DFT results

SrPdRhGe2 in P4/nmm, neutral Ge-on-Pd antisite, 30-atom cell by r2SCAN => mean outward shift of the defect site's first shell of neighbours 0.083 Å, largest shift of a host atom 0.111 Å
NpNi2Si2 in #139, neutral nickel vacancy, 40-atom cell by PBEsol => mean outward shift of the defect site's first shell of neighbours -0.186 Å, largest shift of a host atom 0.186 Å
LaIrCoP2 in #119, neutral iridium antisite on the lanthanum site, 25-atom cell by r2SCAN => mean outward shift of the defect site's first shell of neighbours -0.018 Å, largest shift of a host atom 0.279 Å
MoBr4 in #12, neutral molybdenum vacancy, 30-atom cell by r2SCAN+rVV10 (remark: doubtful: the cell, or its vacuum, may be too small for this result) => mean outward shift of the defect site's first shell of neighbours 0.169 Å, largest shift of a host atom 0.744 Å
HfZrSSe3 in P-3m1, neutral Zr-on-Hf antisite, 48-atom cell by r2SCAN+D3(BJ) => mean outward shift of the defect site's first shell of neighbours 0.018 Å, largest shift of a host atom 0.026 Å
Y5CN4 in #166, neutral yttrium vacancy (site 2 of 3), 30-atom cell by r2SCAN => mean outward shift of the defect site's first shell of neighbours 0.204 Å, largest shift of a host atom 0.221 Å
CoAl3 in #136, neutral cobalt vacancy, 32-atom cell by r2SCAN => mean outward shift of the defect site's first shell of neighbours -0.059 Å, largest shift of a host atom 0.130 Å
Al2AsSb in #156, neutral arsenic vacancy (site 1 of 2), 32-atom cell by r2SCAN => mean outward shift of the defect site's first shell of neighbours -0.191 Å, largest shift of a host atom 0.755 Å
SrPdZnGa2 in I-4m2, neutral Zn-on-Pd antisite, 25-atom cell by r2SCAN => mean outward shift of the defect site's first shell of neighbours 0.030 Å, largest shift of a host atom 0.102 Å
BaCrNiAs2 in #119, neutral chromium antisite on the arsenic site, 25-atom cell by r2SCAN (remark: doubtful) => mean outward shift of the defect site's first shell of neighbours -0.099 Å, largest shift of a host atom 0.301 Å
Sn4As3S in #65, neutral tin antisite on the arsenic site (site 1 of 2), 32-atom cell by r2SCAN => mean outward shift of the defect site's first shell of neighbours 0.095 Å, largest shift of a host atom 0.105 Å
Ba2Ag6As5 in #139, neutral arsenic vacancy (site 1 of 3), 26-atom cell by r2SCAN => mean outward shift of the defect site's first shell of neighbours -0.214 Å, largest shift of a host atom 0.217 Å